First-principles data

At the r2SCAN level, ordered Ga0.5In0.5O in R-3m, #166 shows a density of states within about 0.4 eV of the Fermi level of 0.111 states/eV per atom.